Computed values

| formula | case | functional | remark | polymorph energy of the bulk from which the slab was cut, measured from the monoclinic (P21/c) bulk [meV per cation] |
|---|---|---|---|---|
| a free-standing (001) film of 6 cation layers cut from non-polar orthorhombic (Pbcn) ZrO2 | indexed on a 5.0 × 5.6 × 5.2 Å cell, bare | HSE06 on r²SCAN+rVV10 geometries | not checked against measurements | 112.1 |
| free-standing (011) slab of polar orthorhombic (Pca21) Hf₀.₅Zr₀.₅O₂ with 8 cation layers | 1 O removed per 37 Å² on each side and 2 F added for each one removed, polar axis along [001], Hf and Zr on alternating planes, faces identified by the as-cut polarization | r²SCAN on r²SCAN+rVV10 geometries | not checked against measurements | 54.6 |
| isolated slab with 4 metal-atom layers built from bulk P42/nmc HfO₂ in the (112) orientation | indices based on a 3.6 × 3.6 × 5.2 Å unit cell, bare surfaces | r²SCAN+rVV10 | not checked against measurements | 127.8 |